DFT results

Calculations on the iron–technetium neutral-atom pair in isolation (lowest state found, a positive value means Tc is the positive end of the dipole) with scalar-relativistic r2SCAN yield a permanent dipole moment (PDM) at R = 0.6 Å of 0.87 D, a permanent dipole moment (PDM) at R = 0.7 Å of 0.66 D, a permanent dipole moment (PDM) at R = 0.8 Å of 0.79 D, a permanent dipole moment (PDM) at R = 0.9 Å of 0.65 D, a permanent dipole moment (PDM) at R = 1 Å of 0.65 D and a permanent dipole moment (PDM) at R = 1.1 Å of 0.64 D.
Calculations on the gas-phase reaction ZnMe(NMe2) → Zn(NMe2) + Me with PBE0-D3(BJ) yield a Zn-C bond distance to the departing ligand in the reactant complex of 1.910 angstrom, a total Wiberg-Mayer bond index to the leaving ligand of 0.64, a relaxed bond force constant k_relaxed for the bond that dissociates of 242 N/m, a q_Bader(leaving ligand) in the reactant of -0.36 e and a ΔE_elec for dissociation into unrelaxed fragments of 359 kJ/mol.
With r²SCAN, we obtain for the Ag_Cu-C_i pair in copper [Fm-3m] (2.16 Å pair in a 108-site cell, 4 host atoms common to both first shells, C–Cu coordination number 5) (remark: not checked against measurements) a binding energy (positive for attraction) of -0.456 eV.
Calculations on the reaction Ru(acac)2(CO)* → Ru(acac)2* + CO* on Al-terminated RuAl(100) (acac: acetylacetonate) with optB88-vdW//rev-vdW-DF2 (remark: this method puts whole depositions too far uphill) yield a ΔE of reaction with adsorbates at infinite separation of 0.85 eV.